First-principles data

- FeAuAl2 (#123): r2SCAN shortest Au–Al bond length 2.65 Å, shortest Fe–Al bond length 2.65 Å